crystal & space group & system & measured & functional & remark & result \\
\hline
perovskite GaYO$_3$ & - & - & - & PBE0 & - & E$_g$ (PBE0) 6.55 eV \\
HfCuGeAs & P4/nmm & - & - & r²SCAN & - & blueshift of the highest-frequency Raman-active mode under 1% linear compression 14.9 cm⁻¹ \\
imiterite (HgAg$_2$S$_2$) & - & - & - & r²SCAN & - & enthalpy of formation -0.2 eV atom⁻¹ \\
HoMnGe & Pnma & - & - & r²SCAN & - & compression modulus 85 GPa \\
Ga$_3$Zr & I4/mmm & - & - & r²SCAN & - & compression modulus 109 GPa \\
In$_2$ZnGeN$_4$ & I-42m & - & - & DD-RSH-CAM with spin-orbit coupling & - & computed band gap E$_g$ 1.6 eV \\
Zn$_3$NiTi & P4/nmm & - & - & r²SCAN & - & enthalpy of formation -0.2 eV atom⁻¹ \\
W$_4$Hf$_9$Se(11-20) surface & P6$_3$/mmc & - & - & r²SCAN & - & surface energy σ 1.9 J m⁻² \\
GaIn$_2$(211) surface & I4/mcm & - & - & r2SCAN+rVV10 & perhaps lowered by a distortion & surface energy σ 0.6 J m⁻² \\
Bi$_7$La$_3$ & Cmmm & - & - & r2SCAN+rVV10 & - & density ρ 9.91 g cm⁻³; signed distance to the hull of all other phases (positive above) 51 meV atom⁻¹; cohesion energy 3.77 eV atom⁻¹; total DOS at the Fermi energy 0.54 per eV per atom \\
SiPN$_3$ & P2$_1$ & temperature: 300, mass of: Si, mass: 118.7 & - & Boltzmann equation in the hybrid HSE06, with Si's mass set to 118.7 & - & relative coherence contribution to the lattice thermal conductivity at 300 K (BTE, HSE06, mass of one element modified) 0.06 %; relative contribution of four-phonon processes to the scattering of heat-carrying modes at 300 K, from the HSE06 Boltzmann transport equation with the atomic mass of one element modified 2.8 %; phonon mean free path at 50% cumulative lattice thermal conductivity at 300 K (BTE, HSE06, one element's mass changed) 575.2 nm; a-axis phonon thermal conductivity κ$_{ph}$ at T = 300 K from HSE06 Boltzmann transport with one element's mass artificially changed 81.17 W/(m·K); BTE-calculated LTC along the b axis at 300 K using the HSE06 hybrid functional with one element assigned a different mass 92.55 W/(m·K); c-axis κ$_L$ at 300 K (HSE06, phonon BTE, one element's mass modified) 77.37 W/(m·K) \\
La$_2$S$_3$ & Pnma & - & La2S3 (phase not stated): band gap 2.91 eV & G0W0 with spin-orbit coupling & - & computed band gap E$_g$ 2.1 eV \\